Simulation summary

Task: estimate the r2SCAN result for the recoil ejection of F from the surface of F/Ge(100) at a coverage of 15.6 nm⁻² (substrate initially bare with p(2×2) buckled dimers) (1.28 nm² slab at 0 K, outermost F launched along the outward normal, 1 bond to substrate Ge).
Answer: interatomic distance in the F–Ge bond to the surface before momentum transfer 1.72 Å and pre-kick Bader charge of the kicked F -0.62 e